Computed values

V_Ga–H complex near the a-Al$_2$O$_3$/a-InGa$_3$Zn$_2$O$_8$ interface, 2.2 Å into the amorphous InGa3Zn2O8 from interface 1
functional: TASK
remark: one site in one model; a metastable level in HSE06; the glass itself may hold the carrier; the defect moves or rebonds away from this site; the same calculation in HSE06 missed its lab check
ε(-1/-2) − E$_{VBM}$, a-InGa$_3$Zn$_2$O$_8$: 0.20 eV

HfO$_2$ in the tetragonal P42/nmc structure with Al replacing 12.5% of the cations, charge-balanced by vacancies on 3.12% of the O sites, clamped to the polar phase's (001) plane at 0% biaxial strain, in its own lowest orientation, one quasi-random Hf28Al4O62 cell
functional: DFT-LDA
remark: not checked against measurements; the tetragonal cell is distorted, and is tetragonal only on average
minimum pseudocubic lattice parameter: 4.937 angstrom
intermediate-length cell edge in the pseudocubic setting: 4.982 angstrom
largest pseudocubic lattice parameter: 5.182 angstrom

the aqueous reaction H2O2 + Y(OH)2(OSi(OH)3)(H2O) → Y(OH)2(OOH)(H2O) + Si(OH)4, undissociated molecules at 1 mol/L in pure water, no explicit solvent
functional: r2SCAN-D4/SMD//B3LYP-D4
remark: checked against only a few measurements
Gibbs free energy change for the reaction at 25 °C: 6.8 kJ/mol

SiH$_2$CH$_3$* → SiHCH$_3$* + H* on Ni/Si-terminated NiSi(111)
functional: harmonic transition-state theory on r2SCAN+rVV10//rev-vdW-DF2
remark: the same calculation in rev-vdW-DF2 missed its lab check on barriers
base-10 logarithm of the forward reaction rate constant in s⁻¹ at 200 °C: 9.8
base-10 logarithm of the forward reaction rate constant in s⁻¹ at 300 °C: 10.2
base-10 logarithm of the forward reaction rate constant in s⁻¹ at 400 °C: 10.6
log10 of the reverse reaction rate per site in s⁻¹ at unit coverages and 300 °C: 5.6

an antiparallel bilayer of HfSe2 in AbC AcB stacking, at -4% biaxial strain, sites lettered from the bottom, anions in capitals
functional: rev-vdW-DF2
remark: not checked against measurements; rough, as the gap is nearly or fully closed; sensitive to the choice of valence shells
vdW gap d$_{vdW}$ (atomic plane to atomic plane): 3.097 angstrom

amorphous InGaZnO_x (In/Ga/Zn molar ratio 1/3/6), O atom (of a hydroxyl; neighbours Ga at 1.89 Å (which has 4 O), Zn at 2.06 Å (4 O); H at 0.965 Å; 0.97 Å from the defect) at interstitial H (charge +1; as a hydroxyl; nearest metals Ga at 2.4 Å, Zn at 2.6 Å, Zn at 2.7 Å, Zn at 2.8 Å and Ga at 3.2 Å), 1 eV broadening, energy scale calibrated to ZnO's measured peak
functional: r2SCAN with a full core hole
remark: not checked against measurements; a learned potential made the glass
O K-edge absorption cross section at the 1st of 4 peaks: 1.09 Mb
O K-edge XAS peak cross-section (peak 2 of 4): 1.04 Mb
O K-edge XAS peak height (absolute cross section, 3rd of 4 peaks): 0.64 Mb
O K-edge XAS peak cross-section (peak 4 of 4): 0.46 Mb

Cl-covered Si(001)-2×1, strained by +3.0% in its plane, reaction H(g) + Cl* → HCl(g) (abstraction by a radical) at a surface Si atom, 2.51 nm² cell
functional: HSE06-D3(BJ)//r2SCAN+rVV10 with a CCSD(T) cluster correction
remark: r2SCAN+rVV10 missed its lab check on barriers
ΔE‡ (from the adsorbed state): 0.51 eV
saddle-point energy relative to the separated reactants: 0.50 eV
barrier for the back reaction of the adsorbed products: 1.08 eV
overall kinetic barrier for reaction and desorption (largest cumulative climb between any state and a later one): 0.51 eV

Ru [P63/mmc], randomly placed interstitial N atoms, 12.0 per 100 lattice sites
functional: GGA-PBEsol
d$_{min}$(N–N): 2.56 angstrom
closest N···Ru contact: 1.92 angstrom
d$_{min}$(Ru–Ru): 2.48 angstrom

amorphous InGaZnO_x (In/Ga/Zn molar ratio 5/1/3), In atom (bonded to 5 O; 3.92 Å from the defect) at interstitial H (charge -1; as H on metal; nearest metals In at 2.0 Å, In at 2.1 Å, In at 2.3 Å, Zn at 2.8 Å and Ga at 3.4 Å)
functional: r²SCAN
remark: such values missed their lab check, which had only other elements; a learned potential made the glass; usually not the lowest form at this charge
indium-115 quadrupolar coupling C_Q: -210 MHz
quadrupolar asymmetry parameter η$_Q$: 0.39

two-atom system of uncharged Ne and S in free space, lowest electronic state found, relative to the separate atoms
functional: scalar-relativistic Hartree-Fock
remark: not checked against measurements
interaction potential at an internuclear distance of 0.8 Å: 88.20 eV
interaction potential at an internuclear distance of 0.9 Å: 53.20 eV
interaction potential at an internuclear distance of 1 Å: 33.20 eV
interaction potential at an internuclear distance of 1.1 Å: 21.44 eV
interaction potential at an internuclear distance of 1.2 Å: 14.37 eV
interaction potential at an internuclear distance of 1.3 Å: 10.02 eV

Ta(HCl)(NH)* decomposition to Ta(NH)* and HCl* over the N-terminated (10$\bar{1}$1) facet of epsilon-TaN
functional: rev-vdW-DF2
remark: this method missed its lab check; a lower path, on which other bonds change too, may exist; a reactant or product has no intact minimum; further bonds break past the saddle
E$_a$ from the adsorbed reactant: 0.59 eV

Ga-Zn-O in the amorphous phase (Ga:Zn at. ratio 5:1), O atom (bonded to 3 Ga and 1 Zn; 2.75 Å from the defect) at an O vacancy (charge +2; the missing O was bonded to 2 Ga and 2 Zn; nearest metals Ga at 2.2 Å, Ga at 2.4 Å, Zn at 2.5 Å, Zn at 2.7 Å and Ga at 3.0 Å)
functional: r²SCAN
remark: not checked against measurements; a learned potential made the glass; includes a lasting rearrangement of the glass; without the cell's charged background, about 0.2 eV higher per unit of positive charge; with the core hole its sign may differ
ΔE$_B$(O 1s, initial state) with respect to the pristine-film O average: 1.01 eV
initial-state chemical shift of the O 1s XPS binding energy from the same atom's defect-free value: 0.28 eV

monoclinic HfO2 [P21/c], Sn on Hf's site, net spin 0 μB at charge 0 and 1 μB at charge -1
functional: HISS
remark: one charge is never the lowest (negative U); from an extrapolated curve; such barriers missed their lab check, and real ones can be far lower
classical barrier for electron capture at charge state 0 (configuration-coordinate diagram): 0.02 eV
electron capture barrier from Marcus theory (initial charge state 0): 0.03 eV

amorphous SiO2 with 4.1 OH per nm², reaction O-H* + Ru(acac)2(CO)2 → O-Ru(acac)(CO)2* + Hacac (Ru(acac)2(CO)2 = bis(acetylacetonato)dicarbonylruthenium) at a full inhibitor layer of acetic acid (bound by AcOH + OH* → C2H3O2* + H2O; 3.4 per nm²), 1.45 nm² cell
functional: optB88-vdW//r2SCAN+rVV10
remark: not checked against measurements; from a constrained structure, not a true saddle; one patch of a glass that a learned potential made; other bonds change too; the slab has a lower form
E$_{TS}$ − E(separated reactants): 0.87 eV
change in transition-state energy on inhibition, inhibited minus uninhibited, most favourable site on each surface: 1.39 eV

amorphous In-Ga-Zn oxide (In:Ga:Zn = 5:1:6), O atom (bonded to 1 In, 1 Ga and 1 Zn; 2.60 Å from the defect) at an O vacancy holding one H (charge +1; as H on metal; the missing O was bonded to 1 In, 1 Ga and 1 Zn; nearest metals Ga at 1.8 Å, In at 2.0 Å, Zn at 2.8 Å, In at 3.4 Å and Zn at 3.7 Å)
functional: r²SCAN
remark: such values missed their lab check; a learned potential made the glass
¹⁷O C_Q: 4.95 MHz
quadrupolar asymmetry parameter η$_Q$: 0.43

pristine TiN(100), bis(cyclopentadienyl)dihydridomolybdenum adsorbed on a full inhibitor layer of acetylacetone (enol) (bound by Hacac → C5H7O2* + ½ H2; 3.4 per nm²), 1.78 nm² cell, gas at 10 Pa
functional: transition-state theory on rev-vdW-DF2//r2SCAN+rVV10
remark: not checked against measurements; with estimated vibrations
log10 of the fractional coverage of physisorbed or chemisorbed intact molecules in equilibrium with the gas at 250 °C, not counting reactions: -9.2